Formula; System; Method; Remark; Result
clean Ru(0001); "band of the Si-Cl stretch of Cl bonded to Si (mixed with the symmetric Ru-Si stretch of Si bonded to Cl and three Ru; one mode per cell) at the reacting site before the step SiH2Cl* → SiH2* + Cl* (earlier: SiH2Cl2 dissociates at its bond to Cl), 1.0 nm² cell"; PBEsol; "such values missed their lab check in r2SCAN+rVV10; two H had left the Si atom beforehand, which the equation doesn't show"; harmonic frequency 619 cm^-1
Cl transfer from adsorbed Si2Cl6 to the Mo/Si-terminated tetragonal MoSi2(110) surface to give SiCl2SiCl3* and Cl*; -; optB88-vdW//rev-vdW-DF2; "the same calculation in rev-vdW-DF2 missed its lab check; the barrier may be too low, as DFT didn't follow the whole path; it probably has a faster way to split"; "Ea from the adsorbed reactant 0.06 eV; apparent activation energy relative to the gas-phase reactant -2.05 eV"
bare Mo(110); "band of the C-H stretch of CH3 bonded to N (the higher in wavenumber of 2 such; 2 modes per cell) at the reacting site before the step NMe2* → NMe* + CH3* (earlier: NMe2 is adsorbed alone), 1.1 nm² cell"; PBEsol; such values missed their lab check in r2SCAN+rVV10; intensity-weighted ⟨ν̃_harm⟩ 2909 cm^-1
gas-phase dissociative ionization e⁻ + Nb(tBu)Cl4 → NbCl4 + tBu⁺ + 2 e⁻; -; ωB97M-V//ωB97X-D3(BJ); not checked against measurements; 0 K thermochemical limit for the reaction 7.73 eV
gas-phase protonolysis TS for VOCl3 + H2O2 → VO(OOH)Cl2 + HCl; singlet path; ωB97X-D3(BJ); -; "interatomic distance R(H-Cl) of the incipient bond 1.46 angstrom; Mayer's bond order for the nascent hydrogen-chlorine bond 0.62"
Ag substituting for Cu at the coincidence interface of Al-terminated θ-CuAl2(001) with two sheets of graphene; one solute atom per 1.08 nm², matched at 3:20 surface cells, rotated by 15°, graphene strained by 3.5% and -0.4%; r2SCAN+rVV10; "the same calculation in r2SCAN missed its lab check; an idealized interface, with no sites tried inside the graphene"; "change in Griffith work of interfacial separation per solute atom (Rice-Wang, negative if embrittling), solute on the CuAl2 fracture surface 0.04 eV; segregation-induced change in W_sep per unit area (solute staying on the CuAl2 fracture surface) 0.01 J/m²"
interstitial oxygen close to the interface of a-HfO2 on 1L MoS2; 3.7 Å into the amorphous HfO2 from interface 2, bonded to 1 Hf + 1 O at charge +1, bonded to 3 Hf at charge -2; HSE06+D3(BJ); "one site in one model; a metastable level; not converged with the cell's size; its depth differs with its charge; this method missed its lab check; includes rebonding"; mass-weighted structural difference between the equilibrium geometries in charge states -1 and -2 14.9 amu^½ Å
polar o-Hf0.5Zr0.5O2 with 6.25% of the cations replaced by Er and 1.56% of the O sites left vacant as compensation; clamped to the polar phase's (001) plane at 0% biaxial strain, in its own lowest orientation, one quasi-random Hf15Zr15Er2O63 cell; HSE06 on r2SCAN+rVV10 geometries; not checked against measurements; total energy difference with respect to the Pca2_1 ferroelectric film 0.0 meV per formula unit
CH3N(CH2)NH on the (111) surface of platinum; -; RPBE//rev-vdW-DF2; the same calculation in rev-vdW-DF2 missed its lab check; ΔEf (vs. CH4(g), NH3(g), H2(g)) 4.51 eV
In-Ga-Zn oxide (amorphous, 2:3:1 metal atomic ratio); "Ga atom (bonded to 4 O; 3.56 Å from the defect) at an O vacancy (charge +2; the missing O was bonded to 1 In and 2 Ga; nearest metals Ga at 1.9 Å, In at 2.0 Å, Ga at 2.2 Å, In at 2.9 Å and Ga at 3.6 Å)"; r²SCAN; "such values missed their lab check; a learned potential made the glass; includes a lasting rearrangement of the glass"; "C_Q (e²qQ/h) of ⁷¹Ga -15.3 MHz; EFG tensor asymmetry 0.70"
anatase (TiO2); pair made of a F dopant on an O site and an Al dopant on a Ti site (F_O–Al_Ti), charge +1, spin 1/2, about C1 symmetry, nucleus: O with 3 Ti at 1.91 to 2.00 Å, 2.71 Å from the atom with the most spin; PBEsol on HSE06 geometries; a lower, rearranged state exists; "¹⁷O Fermi contact term -7.10 MHz; ¹⁷O anisotropic hfi parameter (A∥ − a)/2 -11.0 MHz; ¹⁷O quadrupole coupling constant -1.14 MHz; net spin within the atom's Voronoi cell 0.070 electrons"
SiH2I2* → SiHI2* + H* on CoSi2(111), Si-terminated, 6.3 CH2CHCH2 nm⁻² precoverage; 1.12 nm² cell; RPBE//rev-vdW-DF2; "the surface itself rearranges; the layer rearranges into a higher form than its reference, and a lower one may exist; the search may have missed a lower arrangement of the layer; the barrier may be too low, as DFT didn't follow the whole path; the reactant is unbound in this method, so this means little"; Ea from the adsorbed reactant 2.61 eV
bare Cu(111); C atom (bonded to 3 H and Si) of intact adsorbed SiMe(NMe2)3, coverage 1.14 per nm²; RPBE ΔSCF on r2SCAN+rVV10 geometries; "its lab check passed, but had no case like this; the hole is probably overscreened in this small cell"; binding energy of the C 1s photoemission line (zero at the Fermi level, calibrated using one measured line) 284.72 eV
reaction Ni(CH3C(O)CHC(CH2)O)(acac)* → Ni(acac)* + CH3C(O)CHC(CH2)O* on Ni/Si-terminated NiSi(010) (axes b < a < c); acac: acetylacetonate; RPBE//rev-vdW-DF2; "the surface itself rearranges; a lower path, on which other bonds change too, may exist; may include a sideways shift of the top layer, which this method favours"; Ea from the adsorbed reactant 0.40 eV
gaseous BCl3(py); name: trichloro(pyridine)boron; G0W0@ωB97X-D3(BJ)//ωB97X-D3(BJ); not checked against measurements; binding energy of occupied level 23 counted down from the HOMO, degenerate levels counted once 31.2 eV
non-crystalline In-Ga oxide of metal composition In:Ga = 2:1; "In atom (bonded to 6 O; 3.39 Å from the defect) at an O vacancy (charge +2; the missing O was bonded to 3 In; nearest metals In at 2.2 Å, In at 2.3 Å, In at 2.5 Å, In at 3.4 Å and In at 3.4 Å)"; r²SCAN; "such values missed their lab check, which had only other elements; a learned potential made the glass"; "QCC C_Q for In-115 197 MHz; EFG tensor asymmetry 0.84"